{"formula": "tetragonal Ir2CaSiGe", "sg": "I4mm, #107", "xc": "HISS", "computed band gap [eV]": 0.0}